Calculated properties

Crystal & Symmetry & System & Functional & Result \\
\hline
L10 AuAg & - & biaxially strained by +1% in the (100) plane, cell otherwise fixed & DFT-PBE & lowest optical phonon at the zone centre (negative if imaginary) 82.80 cm⁻¹ \\
orthorhombic IrRuSi$_{2}$ & Pmn2$_{1}$, #31 & at the lattice parameters of IrNiSi$_{2}$ & DFT-PBE & mean distance to the nearest neighbour 2.392 Å; mean distance from the Ru site to its 10 nearest neighbours 2.585 Å \\